Calculated properties

Crystal; Space group; System; Method; Result
TaC (tantalum carbide); -; slab cut parallel to the (110) plane, about 9 Å thick; DFT-PBEsol; average DOS within approximately ±0.2 eV of the Fermi level 0.379 states/eV per atom
Fe2PtPd; I4/mmm; (100) surface, 3.8 Å film; r²SCAN+rVV10; "average DOS within approximately ±0.2 eV of the Fermi level 0.722 states/eV per atom; DOS spin polarization near E_F -64.76 %; highest spin moment of any atom 3.323 μB"
IrNiGeSi; Pmm2; (110) surface, 9.1 Å film; DFT-PBEsol; average DOS within approximately ±0.2 eV of the Fermi level 0.379 states/eV per atom
Al2MnCu; P4/mmm; (110) surface, 4.0 Å film; optB88-vdW; "average DOS within approximately ±0.2 eV of the Fermi level 0.531 states/eV per atom; DOS spin polarization near E_F -30.18 %; highest spin moment of any atom 3.182 μB"
CsCl-type RuSi; Pm-3m; -; RPBE; average DOS within approximately ±0.2 eV of the Fermi level 0.116 states/eV per atom
BaCuO₂ (barium copper oxide); Cmcm; -; DFT-r2SCAN; average DOS within approximately ±0.2 eV of the Fermi level 0.169 states/eV per atom
HfZr₂N₃ (hafnium zirconium nitride); I4/mmm; -; DFT-PBE; average DOS within approximately ±0.2 eV of the Fermi level 0.320 states/eV per atom
Ta₂TiC₃ (tantalum titanium carbide); Immm; -; WC; average DOS within approximately ±0.2 eV of the Fermi level 0.311 states/eV per atom
Ru-Ir compound RuIr; P6̄m2; (112̄0) surface plane, 5.4 Å film; DFT-PBE; average DOS within approximately ±0.2 eV of the Fermi level 1.608 states/eV per atom
LiVO2; R-3m; (11-20) surface, 4.1 Å film; AM05; average DOS within approximately ±0.2 eV of the Fermi level 0.227 states/eV per atom
NbVC (niobium vanadium carbide); P3m1; (112̄0) surface plane, 4.5 Å film; DFT-r2SCAN; average DOS within approximately ±0.2 eV of the Fermi level 0.811 states/eV per atom
Ru-Ni compound RuNi; -; slab cut parallel to the (110) plane, about 9 Å thick ({100} on the underlying cubic axes), with Fe for the outermost Ru; revPBE; "average DOS within approximately ±0.2 eV of the Fermi level 1.286 states/eV per atom; DOS spin polarization near E_F -31.24 %; highest spin moment of any atom 3.067 μB"
MnP-type ZrTe; Pnma; (001) surface, 7.0 Å film; DFT-PBEsol; average DOS within approximately ±0.2 eV of the Fermi level 0.852 states/eV per atom
B20 NiSi; -; -; DFT-PBE; average DOS within approximately ±0.2 eV of the Fermi level 0.334 states/eV per atom
RuNiGe₂ (ruthenium nickel germanide); P4/mmm; -; DFT-PBE; "average DOS within approximately ±0.2 eV of the Fermi level 0.497 states/eV per atom; average Fermi velocity 4.297 10⁵ m/s"
IrWO₅ (iridium tungsten oxide); Amm2; (010) surface plane, 7.8 Å film; DFT-PBEsol; average DOS within approximately ±0.2 eV of the Fermi level 0.350 states/eV per atom
FeB-type TiSi(100) slab; Pnma; 9.8 Å film; DFT (LDA); average DOS within approximately ±0.2 eV of the Fermi level 0.573 states/eV per atom
RhSi (rhodium silicide); P2₁/c; (010) surface plane, 6.9 Å film; SCAN; average DOS within approximately ±0.2 eV of the Fermi level 0.294 states/eV per atom
ZrNi₄As₂ (zirconium nickel arsenide); P4₂/mnm; (001) surface plane, 7.4 Å film; DFT-r2SCAN; average DOS within approximately ±0.2 eV of the Fermi level 0.769 states/eV per atom
D019 Zr₃Al(0001) slab; -; 7.5 Å film; AM05; average DOS within approximately ±0.2 eV of the Fermi level 1.763 states/eV per atom
Mn-Fe-Ni compound MnFeNi₂; I4̄m2; (100) surface plane, 7.1 Å film; DFT-r2SCAN; "average DOS within approximately ±0.2 eV of the Fermi level 0.700 states/eV per atom; highest spin moment of any atom 4.089 μB"
PtCoGeSi(110) slab; P4mm; 7.0 Å film; DFT-PBEsol; average DOS within approximately ±0.2 eV of the Fermi level 0.662 states/eV per atom
TiIrSi2; P21/m; (010) surface, 4.0 Å film; DFT-r2SCAN; average DOS within approximately ±0.2 eV of the Fermi level 0.489 states/eV per atom
C16 Zr₂Rh(101) slab; -; 4.2 Å film; DFT-r2SCAN; average DOS within approximately ±0.2 eV of the Fermi level 1.148 states/eV per atom